DFT results

A surface Co atom (bonded to 9 Co, and to C of the adsorbate; 0.2 Å above the adsorbate-free surface's top heavy atom; one of 2 alike) beside intact adsorbed Mo(CO)6 on pristine cobalt (0001) substrate (adsorbate coverage of 1.19 per nm²) was studied in r2SCAN ΔSCF on r2SCAN+rVV10 geometries (remark: its lab check passed, but had no case like this; its calibration, in a metal, may not carry over; at best metastable, as a reacted form is lower; about the mean of a spin-split line), where its Co 2p3/2 binding energy (referenced to the Fermi level, calibrated to one measured line) equals 778.32 eV.

A surface Co atom (bonded to 7 Si, and to Cl of the adsorbate; 0.5 Å below the adsorbate-free surface's top heavy atom) beside reacted SiH2Cl2 (split into ClH2Si (on Co and Si) and Cl (on Co and Si)) on adsorbate-free CoSi₂(111) cut to expose an intact Si-Co-Si sandwich layer (adsorbate coverage of 0.91 per nm²) was studied in r2SCAN ΔSCF on r2SCAN+rVV10 geometries (remark: its lab check passed, but had no case like this; its calibration, in a metal, may not carry over; other products may be lower), where its Co 2p3/2 binding energy (referenced to the Fermi level, calibrated to one measured line) equals 778.25 eV.